Relaxed structures from a DFT study of a free-standing (011) film of 8 cation layers cut from polar orthorhombic (Pca21) HfO2; polar axis c, with 1 × (3 O replaced by 2 N) on each face per 37 Å² cell

They can include metastable forms, forms that only their symmetry keeps from distorting, and reference structures, such as a clean host or a free molecule. Many lattices were held, and may come from another functional. Learned potentials proposed many of the starting structures, and made any amorphous part.

A film (16 Hf, 4 N and 26 O atoms), relaxed in r2SCAN+rVV10:
46
Lattice="5.2247 0 0 0 7.1084 0 0 0 27.4" pbc="T T F"
O 1.532 1.571 7.032
O 4.246 1.64 7.023
N 1.046 5.098 7.211
Hf 0.256 7 7.428
Hf 0.341 3.201 7.506
Hf 2.913 1.5 8.579
N 3.889 6.682 8.67
O 4.041 3.445 8.889
O 1.328 0.043 9.114
Hf 2.33 5.194 9.095
O 1.484 3.07 9.159
O 0.688 5.097 10.408
O 3.537 1.5 10.658
Hf 4.872 6.802 10.674
Hf 5.163 3.203 10.798
O 3.264 5.346 10.854
O 0.76 1.416 11.31
O 1.42 3.581 12.4
Hf 2.511 1.797 12.51
O 4.042 3.419 12.457
O 4.537 6.365 12.679
Hf 2.725 5.154 12.861
O 1.953 6.978 12.957
O 3.971 1.562 14.092
Hf 0.286 0.053 14.282
O 1.376 1.883 14.336
Hf 5.198 3.419 14.302
O 3.491 4.519 14.623
O 1.05 5.14 14.588
O 4.128 6.759 15.784
Hf 2.965 1.689 16.048
O 1.476 0.059 16.109
O 4.731 2.856 16.229
Hf 2.517 5.3 16.321
O 2.016 3.323 16.712
Hf 5.197 6.943 17.587
N 3.52 1.041 17.896
O 3.931 5.169 17.876
N 1.238 5.341 18.102
Hf 0.203 3.414 18.203
O 0.864 1.386 18.554
Hf 2.676 4.996 19.518
Hf 2.629 1.566 19.555
O 3.958 3.269 19.634
O 1.486 3.401 19.889
O 2.787 6.814 20.377

A film (16 Hf, 4 N and 26 O atoms), relaxed in r2SCAN+rVV10:
46
Lattice="5.2247 0 0 0 7.1084 0 0 0 27.7" pbc="T T F"
O 0.214 1.687 6.986
O 1.217 5.298 7.386
Hf 5.173 6.927 7.734
O 3.989 5.034 7.82
Hf 0.109 3.485 7.863
O 3.388 0.257 8.546
Hf 2.428 5.439 9.105
N 1.536 3.472 9.318
N 0.999 0.014 9.414
O 4.213 2.859 9.481
Hf 2.489 1.625 9.722
O 3.978 5.357 10.79
Hf 0.143 3.662 11.048
O 1.403 5.309 11.159
O 3.529 0.998 11.367
O 1.034 1.76 11.382
Hf 0.103 6.973 11.363
O 3.916 3.392 12.569
Hf 2.781 5.195 12.787
Hf 2.458 1.886 13.012
O 1.282 3.657 12.989
O 1.671 6.988 13.121
O 4.465 6.276 13.158
O 3.894 1.574 14.446
Hf 5.041 3.5 14.676
O 1.276 1.847 14.752
O 3.238 4.509 14.781
Hf 0.203 7.104 14.78
O 0.735 5.156 15.272
O 3.979 6.855 16.195
Hf 2.825 1.698 16.377
O 1.409 0.073 16.534
O 4.558 2.861 16.587
Hf 2.468 5.246 16.718
O 1.876 3.271 17.135
Hf 5.1 6.888 17.995
O 3.355 1.064 18.251
N 3.872 5.172 18.276
N 1.205 5.382 18.48
Hf 0.084 3.531 18.567
O 0.679 1.372 18.957
Hf 2.451 1.618 19.921
Hf 2.627 5.024 19.892
O 3.831 3.178 20.001
O 1.363 3.428 20.257
O 2.715 6.894 20.714

A film (16 Hf, 4 N and 26 O atoms), relaxed in r2SCAN+rVV10:
46
Lattice="5.2247 0 0 0 7.1084 0 0 0 27.9" pbc="T T F"
O 5.196 5.139 7.011
O 1.179 1.65 7.531
O 3.912 1.87 7.741
Hf 5.156 7.048 7.751
Hf 0.036 3.373 7.947
Hf 2.474 1.367 9.184
N 1.241 6.73 9.221
N 3.815 6.786 9.224
O 1.58 3.44 9.361
O 4.274 3.951 9.594
Hf 2.56 5.228 9.88
O 3.835 1.731 10.922
Hf 5.083 6.932 10.929
O 1.256 1.443 11.085
Hf 0.153 3.219 11.312
O 0.984 5.206 11.385
O 3.522 5.614 11.582
Hf 2.909 1.632 12.827
O 1.641 3.23 12.796
O 4.633 0.409 12.915
O 4.237 3.368 12.992
Hf 2.384 5.068 13.217
O 1.988 7.078 13.497
O 0.621 5.19 14.402
Hf 0.226 0.092 14.683
O 3.599 1.791 14.91
O 3.202 4.751 14.985
O 0.971 1.931 15.103
Hf 4.926 3.528 15.073
O 4.313 6.653 16.318
O 1.627 7.063 16.515
Hf 2.457 1.941 16.588
O 1.353 3.717 16.815
O 3.999 3.429 16.978
Hf 2.751 5.337 16.971
Hf 0.049 7.04 18.021
O 3.56 1.209 18.306
O 1.03 1.72 18.538
Hf 0.136 3.793 18.716
N 1.369 5.538 18.678
N 4.019 5.482 18.676
Hf 2.574 1.787 19.953
Hf 2.678 5.221 20.149
O 3.922 3.29 20.159
O 1.431 3.51 20.368
O 2.638 0.021 20.889
